Relaxed structures from a DFT study of NH2 adsorbed on Ir(211) precovered with 1.6 (EtCp) per nm²

They can include metastable forms and reference structures, such as a clean host or a free molecule. Learned potentials proposed many of the starting structures, and made any amorphous part.

A slab (C21H29Ir120N), relaxed in rev-vdW-DF2 with the first 60 atoms held:
171
Lattice="13.643 0 0 -2.7286 13.3674 0 0 0 25" pbc="T T F"
Ir 6.822 0 6
Ir -0.273 1.337 6
Ir 6.276 2.674 6
Ir -0.819 4.01 6
Ir 5.73 5.347 6
Ir -1.364 6.684 6
Ir 5.184 8.02 6
Ir -1.91 9.357 6
Ir 4.639 10.694 6
Ir -2.456 12.031 6
Ir 2.183 0.446 6.788
Ir 8.732 1.782 6.788
Ir 1.637 3.119 6.788
Ir 8.186 4.456 6.788
Ir 1.091 5.792 6.788
Ir 7.64 7.129 6.788
Ir 0.546 8.466 6.788
Ir 7.094 9.803 6.788
Ir 0 11.139 6.788
Ir 6.549 12.476 6.788
Ir 11.187 0.891 7.575
Ir 4.093 2.228 7.575
Ir 10.642 3.565 7.575
Ir 3.547 4.901 7.575
Ir 10.096 6.238 7.575
Ir 3.002 7.575 7.575
Ir 9.55 8.912 7.575
Ir 2.456 10.248 7.575
Ir 9.004 11.585 7.575
Ir 1.91 12.922 7.575
Ir 0 0 8.363
Ir 6.549 1.337 8.363
Ir -0.546 2.674 8.363
Ir 6.003 4.01 8.363
Ir -1.091 5.347 8.363
Ir 5.457 6.684 8.363
Ir -1.637 8.02 8.363
Ir 4.912 9.357 8.363
Ir -2.183 10.694 8.363
Ir 4.366 12.031 8.363
Ir 9.004 0.446 9.151
Ir 1.91 1.782 9.151
Ir 8.459 3.119 9.151
Ir 1.364 4.456 9.151
Ir 7.913 5.792 9.151
Ir 0.819 7.129 9.151
Ir 7.367 8.466 9.151
Ir 0.273 9.803 9.151
Ir 6.822 11.139 9.151
Ir -0.273 12.476 9.151
Ir 4.366 0.891 9.938
Ir 10.914 2.228 9.938
Ir 3.82 3.565 9.938
Ir 10.369 4.901 9.938
Ir 3.274 6.238 9.938
Ir 9.823 7.575 9.938
Ir 2.729 8.912 9.938
Ir 9.277 10.248 9.938
Ir 2.183 11.585 9.938
Ir 8.732 12.922 9.938
Ir 13.344 1.325 10.727
Ir 6.248 2.663 10.718
Ir 12.794 4.013 10.711
Ir 5.705 5.348 10.718
Ir 12.252 6.678 10.717
Ir 5.163 8.019 10.716
Ir 11.707 9.359 10.731
Ir 4.617 10.684 10.723
Ir 11.168 12.023 10.723
Ir 4.064 13.363 10.724
Ir 8.712 1.772 11.447
Ir 1.059 5.786 11.45
Ir 2.162 0.43 11.485
Ir 1.607 3.102 11.462
Ir 8.151 4.455 11.456
Ir 7.609 7.137 11.48
Ir 0.518 8.468 11.451
Ir 7.073 9.791 11.48
Ir -0.019 11.147 11.48
Ir 6.534 12.464 11.452
Ir 11.195 0.888 12.297
Ir 4.104 2.222 12.31
Ir 10.643 3.546 12.277
Ir 3.549 4.892 12.256
Ir 10.099 6.256 12.274
Ir 3.01 7.566 12.266
Ir 9.553 8.92 12.287
Ir 2.467 10.258 12.283
Ir 9.017 11.587 12.33
Ir 1.908 12.926 12.287
Ir 6.554 1.337 13.133
Ir 13.09 2.686 13.098
Ir 5.998 3.998 13.118
Ir 5.449 6.686 13.12
Ir -1.635 8.016 13.123
Ir 4.911 9.363 13.138
Ir -2.173 10.693 13.137
Ir 4.365 12.034 13.127
Ir -2.724 13.36 13.108
Ir 12.544 5.35 13.156
Ir 8.948 0.443 13.747
Ir 1.875 1.811 13.779
Ir 8.429 3.117 13.77
Ir 1.307 4.457 13.769
Ir 7.882 5.754 13.759
Ir 0.791 7.109 13.772
Ir 0.256 9.758 13.759
Ir 6.786 11.16 13.762
Ir 7.311 8.446 13.899
Ir -0.322 12.472 13.919
Ir 3.736 3.585 14.543
Ir 10.266 4.878 14.487
Ir 2.64 8.842 14.499
Ir 4.301 0.906 14.565
Ir 10.821 2.255 14.599
Ir 3.195 6.251 14.555
Ir 9.741 7.511 14.557
Ir 9.191 10.235 14.567
Ir 2.111 11.515 14.552
Ir 8.666 12.94 14.591
H 0.775 1.673 15.83
N 3.874 4.997 16.073
C 7.49 8.461 16.076
C -0.097 12.52 16.099
H -1.02 7.955 16.202
H 5.005 11.615 16.212
C 3.339 0.446 16.409
H 4.825 5.186 16.404
C 8.579 7.472 16.37
C 8.124 9.787 16.376
C 0.943 11.477 16.367
C 10.609 0.047 16.546
C 10.182 1.476 16.543
H 0.113 3.978 16.5
H 6.485 8.267 16.474
H -1.103 12.36 16.512
C 12.057 0.043 16.624
C 4.734 0.181 16.645
C 12.507 1.42 16.691
C 11.366 2.288 16.713
H 8.356 6.459 16.712
C 9.817 8.15 16.681
C 9.526 9.603 16.656
H 0.675 10.47 16.69
H 7.531 10.624 16.742
C 2.218 12.085 16.672
H 2.825 1.311 16.822
C 0.27 1.833 16.833
H 9.18 1.789 16.833
H 3.238 4.893 16.867
H 7.237 12.637 16.954
H 9.943 12.589 16.994
H 5.417 0.877 17.135
H 11.392 3.315 17.073
C -1.333 8.164 17.236
H 10.153 10.316 17.194
C 4.704 11.896 17.235
C 0.498 3.277 17.259
H 4.796 12.991 17.316
H 1.576 3.469 17.368
H 10.953 6.478 17.362
H -1.333 9.258 17.369
H 3.207 10.339 17.389
H 0.777 1.122 17.508
C 10.93 7.571 17.515
C 3.278 11.432 17.519
H -0.579 7.741 17.918
H 5.405 11.441 17.953
H 0.014 3.499 18.223
H 10.667 7.738 18.579
H 3.03 11.643 18.579

A slab (C21H29Ir120N), relaxed in rev-vdW-DF2 with the first 60 atoms held:
171
Lattice="13.643 0 0 -2.7286 13.3674 0 0 0 25" pbc="T T F"
Ir 6.822 0 6
Ir -0.273 1.337 6
Ir 6.276 2.674 6
Ir -0.819 4.01 6
Ir 5.73 5.347 6
Ir -1.364 6.684 6
Ir 5.184 8.02 6
Ir -1.91 9.357 6
Ir 4.639 10.694 6
Ir -2.456 12.031 6
Ir 2.183 0.446 6.788
Ir 8.732 1.782 6.788
Ir 1.637 3.119 6.788
Ir 8.186 4.456 6.788
Ir 1.091 5.792 6.788
Ir 7.64 7.129 6.788
Ir 0.546 8.466 6.788
Ir 7.094 9.803 6.788
Ir 0 11.139 6.788
Ir 6.549 12.476 6.788
Ir 11.187 0.891 7.575
Ir 4.093 2.228 7.575
Ir 10.642 3.565 7.575
Ir 3.547 4.901 7.575
Ir 10.096 6.238 7.575
Ir 3.002 7.575 7.575
Ir 9.55 8.912 7.575
Ir 2.456 10.248 7.575
Ir 9.004 11.585 7.575
Ir 1.91 12.922 7.575
Ir 0 0 8.363
Ir 6.549 1.337 8.363
Ir -0.546 2.674 8.363
Ir 6.003 4.01 8.363
Ir -1.091 5.347 8.363
Ir 5.457 6.684 8.363
Ir -1.637 8.02 8.363
Ir 4.912 9.357 8.363
Ir -2.183 10.694 8.363
Ir 4.366 12.031 8.363
Ir 9.004 0.446 9.151
Ir 1.91 1.782 9.151
Ir 8.459 3.119 9.151
Ir 1.364 4.456 9.151
Ir 7.913 5.792 9.151
Ir 0.819 7.129 9.151
Ir 7.367 8.466 9.151
Ir 0.273 9.803 9.151
Ir 6.822 11.139 9.151
Ir -0.273 12.476 9.151
Ir 4.366 0.891 9.938
Ir 10.914 2.228 9.938
Ir 3.82 3.565 9.938
Ir 10.369 4.901 9.938
Ir 3.274 6.238 9.938
Ir 9.823 7.575 9.938
Ir 2.729 8.912 9.938
Ir 9.277 10.248 9.938
Ir 2.183 11.585 9.938
Ir 8.732 12.922 9.938
Ir 13.34 1.34 10.71
Ir 6.249 2.671 10.718
Ir 12.798 4.006 10.717
Ir 5.712 5.344 10.717
Ir 12.252 6.686 10.731
Ir 5.16 8.014 10.724
Ir 11.714 9.348 10.723
Ir 4.61 10.688 10.725
Ir 11.163 12.019 10.726
Ir 4.064 13.361 10.719
Ir 1.605 3.114 11.448
Ir 6.528 12.466 11.445
Ir 2.152 0.43 11.461
Ir 8.698 1.781 11.455
Ir 8.155 4.465 11.482
Ir 1.066 5.797 11.451
Ir 7.619 7.116 11.482
Ir 0.528 8.473 11.479
Ir 7.079 9.791 11.454
Ir -0.021 11.123 11.484
Ir 11.189 0.872 12.276
Ir 4.096 2.238 12.267
Ir 10.645 3.582 12.274
Ir 3.549 4.909 12.26
Ir 10.097 6.246 12.286
Ir 3.015 7.577 12.31
Ir 9.563 8.913 12.33
Ir 2.458 10.237 12.288
Ir 9.013 11.582 12.297
Ir 1.921 12.909 12.286
Ir 13.636 0.018 13.094
Ir 6.542 1.325 13.134
Ir 5.996 4.007 13.121
Ir 12.55 5.348 13.128
Ir 5.459 6.69 13.122
Ir -1.624 8.021 13.14
Ir 4.915 9.362 13.131
Ir -2.18 10.687 13.106
Ir 4.369 12.03 13.131
Ir 13.088 2.673 13.153
Ir 6.767 11.137 13.747
Ir 8.972 0.443 13.768
Ir 1.879 1.791 13.77
Ir 8.425 3.08 13.758
Ir 1.304 4.432 13.765
Ir 0.801 7.086 13.76
Ir 7.336 8.486 13.765
Ir -0.308 12.504 13.778
Ir 7.858 5.774 13.91
Ir 0.22 9.809 13.92
Ir 4.26 0.918 14.499
Ir 10.81 2.203 14.486
Ir 3.199 6.178 14.543
Ir 3.744 3.523 14.555
Ir 10.29 4.836 14.555
Ir 9.743 7.562 14.568
Ir 2.652 8.855 14.56
Ir 9.215 10.269 14.59
Ir 2.115 11.612 14.558
Ir 8.636 12.95 14.602
H -1.417 12.419 15.832
N 3.734 4.912 16.113
C 8.052 5.789 16.084
C 0.44 9.877 16.099
H -0.454 5.228 16.194
H 5.536 8.911 16.217
C 9.138 4.795 16.372
C 8.692 7.114 16.383
C 1.485 8.84 16.374
C 1.142 11.174 16.404
H 0.551 1.355 16.474
H 7.057 5.596 16.507
H -0.565 9.716 16.512
C 8.44 10.739 16.547
C 7.989 12.161 16.544
H 4.64 5.089 16.555
C 9.888 10.761 16.614
C 2.538 10.918 16.645
H 8.909 3.784 16.715
C 10.38 5.468 16.677
C 10.095 6.922 16.654
H 1.219 7.834 16.706
C 2.757 9.455 16.678
C 10.314 12.148 16.684
C 9.157 12.993 16.72
H 3.02 4.75 16.828
H 8.104 7.95 16.757
H 0.624 12.041 16.808
H 6.98 12.458 16.828
C -1.931 12.592 16.827
H 7.813 9.953 16.964
H 10.519 9.951 16.984
H 11.894 0.651 17.084
H 3.216 11.619 17.134
C 0.994 0.681 17.227
C -0.765 5.455 17.225
H 10.727 7.635 17.188
C 5.246 9.247 17.226
H 5.352 10.343 17.25
H 2.065 0.925 17.285
H -0.752 6.551 17.342
H 11.5 3.788 17.362
C 11.49 4.881 17.51
H 3.722 7.725 17.459
C 3.814 8.821 17.542
H -1.415 11.903 17.52
H -0.021 5.032 17.918
H 5.945 8.82 17.964
H 0.535 0.897 18.205
H 11.233 5.056 18.575
H 3.579 9.082 18.594
